* Rb$_2$ScSi$_4$O$_{10}$F [I4/m, no. 87]: r2SCAN meta-GGA isochoric specific heat at 298 K 0.604 J/(g K)
* YBiTe$_3$ [R3m, no. 160]: r²SCAN+rVV10 isochoric specific heat at 298 K 0.179 J/(g K)